Compound & Case & Theory & Remark & Sphere-projected s population difference for the same atom (defective minus defect-free) \\
\hline
amorphous InGaZnO_x (In/Ga/Zn molar ratio 4/1/1) & In atom (with a share of the trapped electrons; neighbours O at 2.09, 2.13 and 2.16 Å; nearest metal In at 2.85 Å; 2.69 Å from the defect) at interstitial H (charge -1; as a hydroxyl; nearest metals Ga at 2.4 Å, In at 2.7 Å, In at 2.7 Å, In at 2.9 Å and In at 3.1 Å) & r2SCAN & a learned potential made the glass; metals trap two of the electrons, and in HSE06 such forms are almost never as stable as charge +1; includes a lasting rearrangement of the glass & 0.18 \\
amorphous InGaZnO_x (In/Ga/Zn molar ratio 5/1/3) & In atom (with a share of the trapped electrons; neighbours O at 2.14, 2.19, 2.24 and 2.25 Å; nearest metal In at 2.91 Å; 2.26 Å from the defect) at an O vacancy holding one H (charge -1; as H on metal; the missing O was bonded to 2 In and 2 Zn; nearest metals Zn at 1.7 Å, Zn at 2.0 Å, In at 2.3 Å, In at 2.4 Å and Ga at 3.5 Å) & r2SCAN & a learned potential made the glass; it may ionize in a larger cell; metals trap two of the electrons, and in HSE06 such forms are almost never as stable as charge +1 & 0.11 \\